DFT results

LaNi$_6$Cu$_6$ intermetallic (C2/m, no. 12), neutral Ni-site vacancy (10-fold site), supercell size: 26 atoms, reference: pure elements | BEEF-vdW (remark: doubtful: it includes the strain energy of another functional's geometry) | formation energy E$_f$ 0.99 eV
cesium copper sulfide CsCuS (Cmcm, no. 63), neutral Cu-site vacancy, supercell size: 36 atoms, reference: pure elements | MACE-MPA-0 (machine-learned potential) | formation energy E$_f$ 0.46 eV
Al$_3$PAs$_2$ (P6$_3$mc, no. 186) | DFT-HSE06 | formation energy per atom -0.65 eV per atom
TiPtSe2Te2 (Cm) | rev-vdW-DF2 (remark: doubtful: it relaxed to a cell whose proportions differ from the given one's by over 8%) | atomic volume 23.8 A^3/atom
Cu₂Ag₂EuSrGe₄ (C222, #21) | PBEsol+U+SOC | net spin moment 0.69 μB per atom
PdCuAsO(100) surface (P4/nmm, no. 129), 7.8 Å thin film | vdW-DF3-opt1 | work function Φ 5.21 eV
thorium platinum germanide ThPt$_4$Ge$_{12}$ (Im-3, no. 204) | DFT-PBEsol | near-Fermi-level density of states (DOS, window half-width ≈ 0.4 eV) 0.446 states/eV per atom
hafnium zirconium titanium nitride HfZrTi$_4$N$_6$ (P3m1, no. 156), neutral N self-interstitial, supercell size: 48 atoms, reference: pure elements | MS-PBEl (remark: doubtful: it includes the strain energy of another functional's geometry) | formation energy E$_f$ 4.48 eV
K$_5$AuO$_2$Te (P4/mmm, no. 123) | r2SCANh | atomic volume 29.6 A^3/atom
SnGeSeTe(010) surface (R3m, no. 160), 10.4 Å thin film | PET-MAD-S 1.6 (machine-learned potential) | surface energy σ 0.39 J m-2
magnesium silver indium selenide Mg$_2$AgInSe$_4$ (I-42m, no. 121), Au-for-Mg substitution, with 10% gold | DFT-PBEsol (remark: doubtful: the moment doesn't fit the electron count, so bands are partly filled on this k-mesh) | cell spin magnetic moment 0.858 Bohr magnetons | maximum site-projected spin moment 0.160 Bohr magnetons
In$_4$GaP$_2$Sb$_3$ (P1, no. 1) | DFT-HSE06 | calculated largest energy gap near the Fermi level 0.276 eV | calculated energy of the lowest unoccupied state relative to the highest occupied state 0.276 eV